DFT results

- MgSc2Al9 [P4/mmm], Hf substituting for Sc, 1 in 8: SOGGA11 DOS near E_F (about ±0.4 eV) 0.382 states/eV per atom
- Y4PtAu3 [Pmm2], V(Pt) (q = 0), 32-atom cell: DFT-PBEsol DOS near E_F (about ±0.4 eV) 0.705 states/eV per atom